DFT results

crystal & space group & theory & remark & result \\
\hline
Pb₂AlNbO₆ & P4/mmm & PBEsol & doubtful & CBM effective mass 0.41 m0 \\
Sn₃Si₅ & P4̄3m & PET-OMat-S (machine-learned potential) & - & frequency of the lowest Γ-point optical mode (negative values denote imaginary frequencies) 67.80 cm-1 \\
Ir₂B₃ & P6₃/mmc & PET-OMAD-S (machine-learned potential) & - & ΔEf -0.14 eV atom⁻¹ \\
In₅AlN₆ & P3m1 & PET-MAD-S 1.6 (machine-learned potential) & without LO-TO splitting & maximum zone-center phonon frequency (no LO-TO splitting) 760 cm-1 \\
Ti₃Ru₂Au & P4/mmm & N12 & - & electronic DOS in a window of about ±0.2 eV centered on the Fermi energy 0.831 states/eV per atom \\
La6Al2O & Fm-3m & HSE06 & without LO-TO splitting & maximum zone-center phonon frequency (no LO-TO splitting) 303 cm-1 \\
Ba4As2HBr & R-3m & r2SCAN & - & V/N 35.5 A^3/atom \\
Sc4PAsSb2 & P2/m & PBEsol & - & electronic DOS in a window of about ±0.4 eV centered on the Fermi energy 0.260 states/eV per atom; Hill-averaged shear modulus GH 45.13 GPa; Young's modulus (Voigt–Reuss–Hill average) 114.9 GPa; νH 0.273; polycrystalline longitudinal sound velocity 5.322 km/s; polycrystalline transverse sound velocity 2.973 km/s \\